Crystal	Symmetry	System	Functional	Remark	Result
coesite (SiO2)	C2/c	at 600 K	DFT-r2SCAN	-	lattice thermal conductivity 4.4 W/m-K; lattice contribution to thermal conductivity in the isotopically pure limit 4.4 W/m-K; κph with boundary scattering for 100 nm grains 3.8 W/m-K; lattice contribution to the thermal diffusivity 1.5 mm²/s; constant-volume heat capacity 3.01 MJ/(m³ K); anharmonic phonon linewidth as a percentage of phonon frequency (weighted by heat capacity) 2.9
MoMg2SrN4	#31	temp. 300 K	DFT-r2SCAN	-	phononic part of the thermal conductivity for heat flow along the crystallographic a axis 12 W/m-K; κL,b 5.9 W/m-K; lattice thermal conductivity κl in the c direction 8.1 W/m-K
GaSO4F	#2	temp. 300 K	DFT-r2SCAN	-	phononic part of the thermal conductivity for heat flow along the crystallographic a axis 5.5 W/m-K; κL,b 4.1 W/m-K; lattice thermal conductivity κl in the c direction 4.6 W/m-K
calcium metaniobate	#60	temp. 300 K	DFT-r2SCAN	-	lattice thermal conductivity 4.0 W/m-K; lattice contribution to thermal conductivity in the isotopically pure limit 4.0 W/m-K; κph with boundary scattering for 100 nm grains 3.1 W/m-K; lattice contribution to the thermal diffusivity 1.6 mm²/s; constant-volume heat capacity 2.49 MJ/(m³ K); anharmonic phonon linewidth as a percentage of phonon frequency (weighted by heat capacity) 2.0
GaInMnS4	#160	temp. 300 K	r2SCAN+rVV10	metallic, and in good metals electrons carry most of the heat; the lattice part leaves out scattering by electrons, so may be too high	lattice thermal conductivity 4.7 W/m-K; lattice contribution to thermal conductivity in the isotopically pure limit 4.7 W/m-K; κph with boundary scattering for 100 nm grains 3.1 W/m-K; lattice contribution to the thermal diffusivity 2.7 mm²/s; constant-volume heat capacity 1.75 MJ/(m³ K); anharmonic phonon linewidth as a percentage of phonon frequency (weighted by heat capacity) 2.3
NiCr2GeO6	R3	at 600 K	r2SCAN+U	-	lattice thermal conductivity 10 W/m-K; lattice contribution to thermal conductivity in the isotopically pure limit 11 W/m-K; κph with boundary scattering for 100 nm grains 6.7 W/m-K; lattice contribution to the thermal diffusivity 2.7 mm²/s; constant-volume heat capacity 3.90 MJ/(m³ K); anharmonic phonon linewidth as a percentage of phonon frequency (weighted by heat capacity) 2.0
YbBaSi4N7	#186	temp. 600 K	DFT-r2SCAN	-	lattice thermal conductivity 5.7 W/m-K; lattice contribution to thermal conductivity in the isotopically pure limit 5.8 W/m-K; κph with boundary scattering for 100 nm grains 3.7 W/m-K; lattice contribution to the thermal diffusivity 1.9 mm²/s; constant-volume heat capacity 3.03 MJ/(m³ K); anharmonic phonon linewidth as a percentage of phonon frequency (weighted by heat capacity) 1.5
SnGa4O7	#31	temp. 600 K	DFT-r2SCAN	-	phononic part of the thermal conductivity for heat flow along the crystallographic a axis 1.7 W/m-K; κL,b 1.8 W/m-K; lattice thermal conductivity κl in the c direction 2.0 W/m-K
CuAgBa4O6	#63	temp. 300 K	DFT-r2SCAN	-	phononic part of the thermal conductivity for heat flow along the crystallographic a axis 3.7 W/m-K; κL,b 3.2 W/m-K; lattice thermal conductivity κl in the c direction 3.3 W/m-K
SrSi6N8	#44	temp. 300 K	DFT-r2SCAN	-	lattice thermal conductivity 15 W/m-K; lattice contribution to thermal conductivity in the isotopically pure limit 15 W/m-K; κph with boundary scattering for 100 nm grains 9.8 W/m-K; lattice contribution to the thermal diffusivity 7.2 mm²/s; constant-volume heat capacity 2.05 MJ/(m³ K); anharmonic phonon linewidth as a percentage of phonon frequency (weighted by heat capacity) 0.80
antifluorite lithia	-	temp. 300 K	DFT-r2SCAN	-	lattice thermal conductivity 23 W/m-K; lattice contribution to thermal conductivity in the isotopically pure limit 23 W/m-K; κph with boundary scattering for 100 nm grains 18 W/m-K; lattice contribution to the thermal diffusivity 6.3 mm²/s; constant-volume heat capacity 3.58 MJ/(m³ K); anharmonic phonon linewidth as a percentage of phonon frequency (weighted by heat capacity) 2.0
VCoO4	#63	temp. 300 K	r2SCAN+U	-	phononic part of the thermal conductivity for heat flow along the crystallographic a axis 33 W/m-K; κL,b 33 W/m-K; lattice thermal conductivity κl in the c direction 40 W/m-K
TmP5	P21/m	at 300 K	DFT-r2SCAN	-	phononic part of the thermal conductivity for heat flow along the crystallographic a axis 6.5 W/m-K; κL,b 8.9 W/m-K; lattice thermal conductivity κl in the c direction 7.8 W/m-K
PtSrO3	#63	temp. 600 K	DFT-r2SCAN	-	phononic part of the thermal conductivity for heat flow along the crystallographic a axis 22 W/m-K; κL,b 6.1 W/m-K; lattice thermal conductivity κl in the c direction 10 W/m-K
RhScTe	#216	temp. 300 K	DFT-r2SCAN	-	lattice thermal conductivity 13 W/m-K; lattice contribution to thermal conductivity in the isotopically pure limit 13 W/m-K; κph with boundary scattering for 100 nm grains 7.7 W/m-K; lattice contribution to the thermal diffusivity 6.9 mm²/s; constant-volume heat capacity 1.90 MJ/(m³ K); anharmonic phonon linewidth as a percentage of phonon frequency (weighted by heat capacity) 0.49
Cu3Gd3Sb4	#220	temp. 600 K	DFT-r2SCAN	-	lattice thermal conductivity 1.2 W/m-K; lattice contribution to thermal conductivity in the isotopically pure limit 1.2 W/m-K; κph with boundary scattering for 100 nm grains 0.98 W/m-K; lattice contribution to the thermal diffusivity 0.66 mm²/s; constant-volume heat capacity 1.85 MJ/(m³ K); anharmonic phonon linewidth as a percentage of phonon frequency (weighted by heat capacity) 2.8